## F-bearing amorphous SiO₂, rearranged, one impact of a neutral 50 eV Ar atom, normal incidence, aimed at a point 0.1 Å from the middle of the widest gap between the top atoms, trajectory passing 1.84 Å from F 0.5 Å below the top and 1.56 Å from O 1.2 Å below the top, slab at 0 K
r2SCAN molecular dynamics results
remark: the total energy wasn't well conserved; one trajectory, not a mean; a learned potential made the glass
energy of the most energetic O recoil in the target: 10.28 eV
energy of the most energetic Si recoil in the target: 2.79 eV